Simulation summary

1. OH-terminated SiO2(101) (α-cristobalite, single silanols, 4.9 OH nm⁻²), etch step (*O)SiF3 + HCl(g) + NH3(g) → *OH + NH3(g) + SiClF3(g) (HCl breaking the last Si-O back bond, with NH3 as the proton's relay; once the site has reacted with 2 HF), computational cell spanning 1.63 nm² in the surface plane: transition-state theory on HSE06-D3(BJ)//r2SCAN+rVV10 (remark: r2SCAN+rVV10 missed its lab check on barriers; a higher saddle may lie on the way; a proton is already shared or passed in the adsorbed state; the products lie above the transition state; the saddle covers only a later part of the step) log10 of the forward rate constant (s⁻¹) at 25 °C, starting from the adsorbed reactant -13.5, log10 of the forward rate constant (s⁻¹) at 250 °C, starting from the adsorbed reactant -2.4, log10 of the forward rate constant (s⁻¹) at 600 °C, starting from the adsorbed reactant 3.5